Ra2Na3AgSi2S8 (space group P2)
functional: PBEsol
avg. distance from Ag to its 2 NNs: 2.566 angstrom
avg. distance from Na to its 2 NNs: 2.704 angstrom

(110)-oriented SnTe$_{3}$ surface (space group P4/mmm, no. 123), 9.4-Å-thick slab
functional: r²SCAN
E$_{vac}$ − E$_{F}$: 4.41 eV

(010)-oriented SrN$_{6}$ surface (space group Fddd, no. 70), 14.4-Å-thick slab
functional: HSE06
computed VBM–CBM gap: 4.72 eV

PdAu6In2 (space group C2/m), (001) surface, 8.0 Å film
functional: TM
E$_{vac}$ − E$_{F}$: 4.95 eV

Hg$_{2}$Cd$_{2}$MgTe$_{5}$ (space group Cm, no. 8), gallium-for-mercury substitution (GaHg) (site 1 of 2), 1 in every 6 substituted
functional: r²SCAN
computed widest band gap in the vicinity of the Fermi level: 0.684 eV
computed HOMO-LUMO gap: 0.000 eV

Ni$_{8}$Pt$_{2}$FeMn (space group C2/m, no. 12)
functional: PBEsol
formation energy per atom: -0.10 eV atom⁻¹

Ba2CdReO6 (space group Fm-3m), Sr substituting for Ba, 1 in 8
functional: r²SCAN
N(E) within ~0.4 eV of E$_{F}$: 0.353 states/eV per atom
spin polarization near the Fermi level: 91.68 %
net spin magnetization integrated over the cell: 4 μ_B
maximum spin magnetic moment on a single atom: 0.550 μ_B

NiPt$_{3}$S$_{8}$ (space group R$\bar{3}$m, no. 166)
functional: PBEsol+DMFT
largest lasting magnetic moment of any d shell in the paramagnetic regime: 0.000 μ_B
largest equal-time local magnetic moment of any d shell: 1.107 μ_B

Hf4GaSnN2 (space group P-6m2), Nb substituting for Hf (site 2 of 2), 1 in 16
functional: optPBE-vdW
energy of substitution: 0.86 eV

Co$_{8}$Rh$_{5}$Ir$_{3}$ (space group P3m1, no. 156)
functional: PBEsol
N(E) within ~0.4 eV of E$_{F}$: 1.184 states/eV per atom
spin polarization near the Fermi level: -21.07 %
maximum spin magnetic moment on a single atom: 1.813 μ_B

MoWS$_{3}$Se (space group P2/m, no. 10)
functional: TM
remark: doubtful
conduction-band effective mass: 0.60 m_e

Y3Al2S6 (space group C2/m)
functional: HSE06
remark: doubtful: it includes the strain energy of another functional's geometry
formation energy referenced to the C2/m phases of Al$_{5}$S$_{6}$ and Y$_{5}$S$_{6}$: 129.3 meV atom⁻¹

Ta3Ni4 (space group I4/mmm), (100) surface, 4.7 Å film
functional: HSE06
E$_{vac}$ − E$_{F}$: 4.19 eV

Nb$_{2}$Ru$_{2}$C$_{3}$ (space group P$\bar{1}$, no. 2)
functional: HSE06
computed VBM–CBM gap: 0.00 eV

Y3CuAl5 (space group P-62m), (10-10) surface, 6.0 Å film
functional: HSE06
computed VBM–CBM gap: 0.00 eV

AlNb$_{5}$ (space group C2/m, no. 12)
functional: optB88-vdW
N(E) within ~0.4 eV of E$_{F}$: 0.954 states/eV per atom

AgCu$_{2}$LiBa$_{4}$As$_{4}$ (space group Cm, no. 8)
functional: r²SCAN
formation energy per atom: -0.91 eV atom⁻¹

RhLiRb$_{2}$H$_{6}$ (space group P$\bar{3}$m1, no. 164)
functional: PET-OMat-S (machine-learned potential)
remark: without LO-TO splitting
highest optical phonon frequency at Γ: 1789 cm^-1

PbClBr (space group Pnma), (110) surface, 5.9 Å film
functional: BLYP
remark: doubtful: it includes the strain energy of another functional's geometry
surface formation energy: 0.01 J m-2

(100)-oriented Al$_{3}$V$_{5}$ surface (space group I4/mmm, no. 139), 9.1-Å-thick slab
functional: PBEsol
E$_{vac}$ − E$_{F}$: 4.51 eV

IrGe$_{4}$ (space group P3$_{1}$21, no. 152), molybdenum-for-germanium substitution (MoGe) (site 1 of 3), 1 in every 24 substituted
functional: PBEsol
N(E) within ~0.4 eV of E$_{F}$: 0.294 states/eV per atom

A15 PtNb$_{3}$, lead-for-niobium substitution (PbNb), 1 in every 24 substituted
functional: HSE06
N(E) within ~0.4 eV of E$_{F}$: 0.714 states/eV per atom

TaMnPt2 (space group I4/mmm), (100) surface, 3.9 Å film
functional: HSE06
magnetic moment: 1.15 μB/atom

NbTa$_{7}$C$_{8}$ (space group P2/m, no. 10), silicon-for-carbon substitution (SiC) (site 4 of 4), 1 in every 16 substituted
functional: PBEsol
energy of substitution: 3.60 eV